Calculated properties

| compound | space group | method | result |
|---|---|---|---|
| Ca1 In1 Sb1 | No. 63 | r2SCAN+rVV10 | energy of the cheapest swap of two unlike atoms 1.89 eV |
| BaMo6Te3S3 | P-6 | r2SCAN+rVV10 | shear modulus 25 GPa; Young's modulus 64 GPa |